Computed values

r²SCAN predicts that an atomically thin sheet of ITl (biaxially strained in plane by +4.5%) has a total energy per atom referenced to zero strain of 18.68 meV/atom and a mean normal membrane stress (tension positive) of 0.951 N/m.

Stillinger-Weber (force field) gives CdSeTeZn (P3m1) (+1.6% strain along the [11-20] axis, no transverse cell relaxation) a total energy per atom referenced to zero strain of 1.926 meV/atom and a uniaxial stress (tension positive) of 1.372 GPa.

GFN1-xTB (tight binding) gives Al2AsP (P-4m2) (+1.5% axial strain in the [001] direction) a total energy per atom referenced to zero strain of 0.891 meV/atom and a uniaxial stress (tension positive) of 0.918 GPa.

MACE-MPA-0 (machine-learned potential) gives an atomically thin sheet of BiSbTe3 (biaxially strained in plane by +0.8%) a total energy per atom referenced to zero strain of 0.847 meV/atom and a mean normal membrane stress (tension positive) of 0.503 N/m.

PBE+D3 gives AgBrClNa (R3m) (biaxially strained by +3% in the (0001) plane) a total energy per atom referenced to zero strain of 4.392 meV/atom and a mean biaxial stress (tension positive) of 0.953 GPa.

GGA-PBE predicts that N2OSi2 (Cmc21) (biaxially strained by -2% in the (001) plane) has a total energy per atom referenced to zero strain of 7.911 meV/atom and a mean biaxial stress (tension positive) of -5.245 GPa.

PET-MAD-S 1.6+D3(BJ) (machine-learned potential) gives Mo4SSe7 (Pm) (+1.2% uniaxial strain along [100]) a total energy per atom referenced to zero strain of 1.468 meV/atom and a uniaxial stress (tension positive) of 1.908 GPa.

r²SCAN gives α-AlC2Ti3 (biaxially strained by -2% in the (0001) plane) a total energy per atom referenced to zero strain of 14.18 meV/atom and a mean biaxial stress (tension positive) of -9.145 GPa.

PET-OMat-S (machine-learned potential) gives Mo2Nb2W (I4/mmm) (-3% axial strain in the [100] direction) a total energy per atom referenced to zero strain of 14.73 meV/atom and a uniaxial stress (tension positive) of -9.553 GPa.

CHGNet 0.3.0 (machine-learned potential) gives SiGe (Cm) (+1.6% biaxial strain in the (001) plane, other dimensions held) a total energy per atom referenced to zero strain of 3.693 meV/atom and a mean biaxial stress (tension positive) of 1.711 GPa.

GGA-PBE predicts that AuSn2Zn2 (Ccc2) (+1.5% strain along the [010] axis, no transverse cell relaxation) (remark: doubtful) has a total energy per atom referenced to zero strain of 1.101 meV/atom.

r²SCAN predicts that an atomically thin sheet of GaInSSe (biaxially strained in plane by +1%) has a total energy per atom referenced to zero strain of 1.565 meV/atom and a mean normal membrane stress (tension positive) of 0.865 N/m.

rigid-ion Morse (force field) predicts that MgZnO2 (R3m) (+2.4% biaxial strain in the (0001) plane) has a total energy per atom referenced to zero strain of 9.708 meV/atom and a mean biaxial stress (tension positive) of 5.321 GPa.

SevenNet-0 (machine-learned potential) gives BaO6SrZr2 (Amm2) (biaxially strained by +1% in the (001) plane) a total energy per atom referenced to zero strain of 2.630 meV/atom and a mean biaxial stress (tension positive) of 2.748 GPa.

PET-OMAD-S (machine-learned potential) predicts that Ge5Si7 (P3m1) (-1% axial strain in the [1-100] direction) has a total energy per atom referenced to zero strain of 0.764 meV/atom and a uniaxial stress (tension positive) of -1.195 GPa.

MACE-MPA-0 (machine-learned potential) predicts that O6V2Zn (C2) (biaxially strained by +2.25% in the (001) plane) has a total energy per atom referenced to zero strain of 4.382 meV/atom and a mean biaxial stress (tension positive) of 2.063 GPa.

SCAN predicts that KO3Ta (Pm-3m) (under biaxial strain of -3.6% in the (001) plane, other dimensions fixed) has a total energy per atom referenced to zero strain of 63.87 meV/atom and a mean biaxial stress (tension positive) of -25.29 GPa.

PET-OMAD-S (machine-learned potential) gives KO6SV (P212121) (shear strain of +5.4% between the [100] and [010] directions) a total energy per atom referenced to zero strain of 1.634 meV/atom and a shear stress component of 0.659 GPa.

PET-OMat-S (machine-learned potential) predicts that CsH2PO4 (P21) (-2.4% biaxial strain in the (001) plane) has a total energy per atom referenced to zero strain of 3.470 meV/atom and a mean biaxial stress (tension positive) of -1.571 GPa.

EAM (force field) predicts that α-Zr (P63/mmc) (+2% uniaxial strain along [11-20], other dimensions held) has a total energy per atom referenced to zero strain of 4.340 meV/atom and a uniaxial stress (tension positive) of 3.046 GPa.

GGA-PBEsol gives O5Ta2 (Pmmn) (biaxially strained by +2.25% in the (001) plane) a total energy per atom referenced to zero strain of 22.67 meV/atom and a mean biaxial stress (tension positive) of 11.38 GPa.

PET-OMat-S+D3(BJ) (machine-learned potential) predicts that BrClCs2I4Sn (I4mm) (under biaxial strain of +3% in the (001) plane, other dimensions fixed) has a total energy per atom referenced to zero strain of 5.139 meV/atom and a mean biaxial stress (tension positive) of 0.611 GPa.

PBE+D3 predicts that LiNZn (F-43m) (under biaxial strain of +1.6% in the (110) plane, other dimensions fixed) has a total energy per atom referenced to zero strain of 4.944 meV/atom and a mean biaxial stress (tension positive) of 4.402 GPa.

SevenNet-0 (machine-learned potential) gives BaPbZr2O6 (Pmm2) (+3% biaxial strain in the (001) plane) a total energy per atom referenced to zero strain of 20.35 meV/atom and a mean biaxial stress (tension positive) of 6.873 GPa.

rVV10 predicts that S2Ti (P63/mmc) (-1.5% axial strain in the [0001] direction) has a total energy per atom referenced to zero strain of 0.762 meV/atom and a uniaxial stress (tension positive) of -0.728 GPa.

SevenNet-0 (machine-learned potential) gives AlGaN2 (P3m1) (biaxially strained by -1% in the (11-20) plane) a total energy per atom referenced to zero strain of 2.404 meV/atom and a mean biaxial stress (tension positive) of -3.452 GPa.

PET-MAD-S 1.6 (machine-learned potential) gives AlAsInP (R3m) (under biaxial strain of +2% in the (10-10) plane, other dimensions fixed) a total energy per atom referenced to zero strain of 9.217 meV/atom and a mean biaxial stress (tension positive) of 2.934 GPa.

SevenNet-l3i5+D3(BJ) (machine-learned potential) gives P2PbSi (P3m1) (biaxially strained by +1.6% in the (0001) plane) a total energy per atom referenced to zero strain of 2.841 meV/atom and a mean biaxial stress (tension positive) of 1.141 GPa.

MACE-MPA-0 (machine-learned potential) gives HfSi4TiV2 (Pm) (shear strain of +3% between the [100] and [010] directions) a total energy per atom referenced to zero strain of 3.884 meV/atom and a shear stress component of 2.871 GPa.

DFT-LDA gives an atomically thin sheet of CuO (uniaxial strain of -1.2% in the sheet plane, transverse to the shortest primitive vector) (remark: doubtful) a total energy per atom referenced to zero strain of 1.480 meV/atom.

GGA-PBE predicts that AlAs2Li3Mo2O14 (P-1) (-1.2% axial strain in the [001] direction) has a total energy per atom referenced to zero strain of 0.689 meV/atom and a uniaxial stress (tension positive) of -1.317 GPa.

GGA-PBE gives Hg2S3SeZn2 (Pmm2) (+0.8% axial strain in the [100] direction) a total energy per atom referenced to zero strain of 0.269 meV/atom and a uniaxial stress (tension positive) of 0.466 GPa.